formula & space group & functional & remark & excess enthalpy over a mechanical mixture of I4̄m2 Ge₂C and I4̄m2 Sn₂C [meV per atom] \\
\hline
SnGeC & F222 & LDA & doubtful: the cell and its end members may not have kept one structure & 79.72 \\
Sn3GeC2 & I-4m2 & PET-MAD-S 1.6 (machine-learned potential) & doubtful: the cell and its end members may not have kept one structure & 0.671 \\